| formula | space group | system | functional | remark | result |
|---|---|---|---|---|---|
| trigonal SnCaSeO$_{6}$ | P312, trigonal | - | r²SCAN | - | ρ$_{calc}$ 4.858 g cm⁻³; average nearest-neighbour interatomic distance 1.906 Å; cell length a 5.129 Å; cell length c 5.008 Å; mean bond length between the Sn site and its 6 nearest neighbours 2.059 Å |
| orthorhombic PtCo$_{5}$TaTi | Pmm2, orthorhombic | - | optB86b-vdW | doubtful: it includes the strain energy of another functional's geometry | formation enthalpy -0.39 eV atom⁻¹ |
| tetragonal ordered In$_{0.8}$Ga$_{0.2}$Sb$_{0.8}$As$_{0.2}$ | I$\bar{4}$m2, tetragonal | - | MACE-MPA-0 (machine-learned potential) | - | cell volume per atom 33.5 Å3/atom |
| monoclinic PdTe$_{5}$ | C2/m, monoclinic | -2% equibiaxial strain in (001) | v2-sregTM | - | mean density of states in a window of roughly ±0.2 eV centred on E$_{F}$ 0.188 states/eV per atom |
| tetragonal AgK$_{5}$O$_{2}$Se | P4/mmm, tetragonal | - | HSE | - | cell length a 5.278 Å; cell length c 9.269 Å; ρ$_{calc}$ 2.664 g cm⁻³; average nearest-neighbour interatomic distance 2.532 Å; minimum distance from O to its nearest neighbors 2.011 Å; longest O–neighbour distance in the first coordination sphere 2.011 Å |
| monoclinic NbSr$_{2}$N$_{3}$ | C2/c, monoclinic | +2% biaxial (001) strain at constant perpendicular cell length | SevenNet-0+D3(BJ) (machine-learned potential) | - | elastic strain energy 6.814 meV/atom; half-trace of the in-plane stress tensor (compression negative) 2.949 GPa |
| tetragonal CrHf$_{8}$ | I4/mmm, tetragonal | - | vdW-DF-C09 | - | mean density of states in a window of roughly ±0.2 eV centred on E$_{F}$ 1.515 states/eV per atom |
| monoclinic CoFeC | P2/m, monoclinic | moments aligned in the same direction | r²SCAN | - | magnetic moment per atom 0.81 μB/atom |